DFT results

[r2SCAN+rVV10] ε-Ag3Sn in #59: magnetic moment = 0.00 Bohr magnetons per atom